Computed values

crystal	symmetry	system	functional	remark	result
Ba2MnO3	C2/c	temperature: 300	HSE06	without scattering by spins	HSE06 BTE lattice thermal conductivity κL in the best-conducting direction at 300 K 1.89 W/(m K); isotropic average of κl at 300 K in the absence of isotopic disorder (HSE06 Boltzmann transport calculation) 1.69 W/(m K); κL along a at 300 K (HSE06, BTE) 1.56 W/(m K); lattice contribution to the thermal conductivity along b at 300 K (Boltzmann transport, HSE06 hybrid functional) 1.65 W/(m K); component of the lattice thermal conductivity tensor along c at 300 K (DFT-HSE06, BTE) 1.88 W/(m K)
Y2CTe	R-3m	temperature: 300	HSE06	without scattering by electrons; metallic, and in good metals electrons carry most of the heat; the lattice part leaves out scattering by electrons, so may be too high	HSE06 BTE lattice thermal conductivity κL in the best-conducting direction at 300 K 7.14 W/(m K); isotropic average of κl at 300 K in the absence of isotopic disorder (HSE06 Boltzmann transport calculation) 6.01 W/(m K); κL along a at 300 K (HSE06, BTE) 5.30 W/(m K); lattice contribution to the thermal conductivity along b at 300 K (Boltzmann transport, HSE06 hybrid functional) 5.30 W/(m K); component of the lattice thermal conductivity tensor along c at 300 K (DFT-HSE06, BTE) 7.14 W/(m K)
stannite GaZn₂CuSe₄	I4̄2m	temperature: 300	HSE06	-	HSE06 BTE lattice thermal conductivity κL in the best-conducting direction at 300 K 9.23 W/(m K); isotropic average of κl at 300 K in the absence of isotopic disorder (HSE06 Boltzmann transport calculation) 8.61 W/(m K); HSE06-BTE ratio of four-phonon to total scattering for heat-conducting modes at T = 300 K 13.0 %; MFP below which phonons contribute 50% of κ_lat at 300 K (HSE06, BTE) 133.1 nm; κL along a at 300 K (HSE06, BTE) 8.10 W/(m K); lattice contribution to the thermal conductivity along b at 300 K (Boltzmann transport, HSE06 hybrid functional) 8.10 W/(m K)
HfSbTe	C2/m	temperature: 300	HSE06	without scattering by electrons, k-mesh untested; metallic, and in good metals electrons carry most of the heat; the lattice part leaves out scattering by electrons, so may be too high	HSE06 BTE lattice thermal conductivity κL in the best-conducting direction at 300 K 10.04 W/(m K); isotropic average of κl at 300 K in the absence of isotopic disorder (HSE06 Boltzmann transport calculation) 9.42 W/(m K); κL along a at 300 K (HSE06, BTE) 7.85 W/(m K); lattice contribution to the thermal conductivity along b at 300 K (Boltzmann transport, HSE06 hybrid functional) 9.41 W/(m K); component of the lattice thermal conductivity tensor along c at 300 K (DFT-HSE06, BTE) 9.14 W/(m K)
BiCa₂F	P2₁/c	-	HSE06	-	HSE06 BTE lattice thermal conductivity κL in the best-conducting direction at 300 K 1.23 W/(m K)
Cu2ZnGeTeS3	P1	temperature: 300	HSE06	-	HSE06 BTE lattice thermal conductivity κL in the best-conducting direction at 300 K 5.14 W/(m K); isotropic average of κl at 300 K in the absence of isotopic disorder (HSE06 Boltzmann transport calculation) 4.82 W/(m K); HSE06-BTE ratio of four-phonon to total scattering for heat-conducting modes at T = 300 K 12.6 %; MFP below which phonons contribute 50% of κ_lat at 300 K (HSE06, BTE) 110.7 nm; κL along a at 300 K (HSE06, BTE) 4.53 W/(m K); lattice contribution to the thermal conductivity along b at 300 K (Boltzmann transport, HSE06 hybrid functional) 4.69 W/(m K)
BeCd₃S₄	Pmn2₁	temperature: 300	HSE06	-	HSE06 BTE lattice thermal conductivity κL in the best-conducting direction at 300 K 6.77 W/(m K); isotropic average of κl at 300 K in the absence of isotopic disorder (HSE06 Boltzmann transport calculation) 6.70 W/(m K); HSE06-BTE ratio of four-phonon to total scattering for heat-conducting modes at T = 300 K 12.2 %; MFP below which phonons contribute 50% of κ_lat at 300 K (HSE06, BTE) 196.7 nm; κL along a at 300 K (HSE06, BTE) 6.52 W/(m K); lattice contribution to the thermal conductivity along b at 300 K (Boltzmann transport, HSE06 hybrid functional) 6.20 W/(m K)
SnCu₂BaS₄	P3₁21	temperature: 300	HSE06	-	HSE06 BTE lattice thermal conductivity κL in the best-conducting direction at 300 K 1.55 W/(m K); isotropic average of κl at 300 K in the absence of isotopic disorder (HSE06 Boltzmann transport calculation) 1.53 W/(m K); HSE06-BTE ratio of four-phonon to total scattering for heat-conducting modes at T = 300 K 9.3 %; MFP below which phonons contribute 50% of κ_lat at 300 K (HSE06, BTE) 51.4 nm; κL along a at 300 K (HSE06, BTE) 1.55 W/(m K); lattice contribution to the thermal conductivity along b at 300 K (Boltzmann transport, HSE06 hybrid functional) 1.55 W/(m K)
ordered Mg₀.₅Hg₀.₅Te	R3m	temperature: 300	HSE06	-	HSE06 BTE lattice thermal conductivity κL in the best-conducting direction at 300 K 2.74 W/(m K); isotropic average of κl at 300 K in the absence of isotopic disorder (HSE06 Boltzmann transport calculation) 2.51 W/(m K); HSE06-BTE ratio of four-phonon to total scattering for heat-conducting modes at T = 300 K 29.0 %; MFP below which phonons contribute 50% of κ_lat at 300 K (HSE06, BTE) 54.1 nm; κL along a at 300 K (HSE06, BTE) 2.74 W/(m K); lattice contribution to the thermal conductivity along b at 300 K (Boltzmann transport, HSE06 hybrid functional) 2.74 W/(m K)
NdZnSbO	P4/nmm	temperature: 300, grain: 20	HSE06	-	HSE06 BTE lattice thermal conductivity κL in the best-conducting direction at 300 K 3.94 W/(m K); isotropic average of κl at 300 K in the absence of isotopic disorder (HSE06 Boltzmann transport calculation) 3.34 W/(m K); HSE06-BTE ratio of four-phonon to total scattering for heat-conducting modes at T = 300 K 10.0 %; MFP below which phonons contribute 50% of κ_lat at 300 K (HSE06, BTE) 10.8 nm; κL along a at 300 K (HSE06, BTE) 3.94 W/(m K); lattice contribution to the thermal conductivity along b at 300 K (Boltzmann transport, HSE06 hybrid functional) 3.94 W/(m K)
AgCd2AlS4	I-42m	-	HSE06	-	HSE06 BTE lattice thermal conductivity κL in the best-conducting direction at 300 K 2.89 W/(m K)
ordered CdSe₀.₅S₀.₅	R3m	temperature: 300	HSE06	-	HSE06 BTE lattice thermal conductivity κL in the best-conducting direction at 300 K 10.17 W/(m K); isotropic average of κl at 300 K in the absence of isotopic disorder (HSE06 Boltzmann transport calculation) 10.35 W/(m K); HSE06-BTE ratio of four-phonon to total scattering for heat-conducting modes at T = 300 K 32.8 %; MFP below which phonons contribute 50% of κ_lat at 300 K (HSE06, BTE) 267.9 nm; κL along a at 300 K (HSE06, BTE) 10.04 W/(m K); lattice contribution to the thermal conductivity along b at 300 K (Boltzmann transport, HSE06 hybrid functional) 10.04 W/(m K)